Calculated properties

formula	functional	remark	ΔE_rxn (species adsorbed separately) [eV]
reaction MoCpN(CO)* → MoN(CO)* + (Cp)* on Mo(110)	optB88-vdW//rev-vdW-DF2	this method puts whole depositions too far uphill	0.46
H scission step SiHOC(CH3)(CHC(CH3)(O))* → SiOC(CH3)(CHC(CH3)(O))* + H* on the (0001) facet of Ru	r2SCAN+rVV10//rev-vdW-DF2	not checked against measurements	-0.18